Computed values

We ran DFT-r2SCAN on BeGaAlSe$_4$ (I-4, tetragonal) and found that its volume per atom is 22.5 Å³ per atom.
We ran DFT-r2SCAN on AgScW$_2$O$_8$ (C2/c, monoclinic) (at a temperature of 300 K) and found that its median mean free path of heat-carrying phonons is 22 nm, its v$_{median}$ of heat-carrying phonons is 2.3 km/s and its median lifetime of the phonons responsible for heat conduction is 8.7 ps.